Simulation summary

Within r2SCAN meta-GGA, Cl substituting for Cu at the (112)[1-10] symmetric tilt grain boundary in θ-CuAl2 (substituting for Cu 0.7 Å from the boundary plane, one solute atom per 0.83 nm²) (remark: not checked against measurements; the solute relaxes over 1 Å off that site) is found to have a segregation energy from its most stable form, off the lattice sites beside an empty Cu site, in bulk CuAl2 (negative if bound) of -0.81 eV.